DFT results

a free-standing (10-10) film of 8 cation layers cut from α (corundum, R-3c) Al2O3, indexed on a 4.8 × 4.8 × 13.0 Å cell, 2×1 cell, bare, doped with 2 Mg for Al and 1 O vacancy per 123 Å² cell, dopants in the outermost cation layer by PBEsol on r2SCAN+rVV10 geometries (remark: the same calculation in r2SCAN+rVV10 missed its lab check) → segregation energy from the film's middle (negative if favorable) -0.679 eV per Mg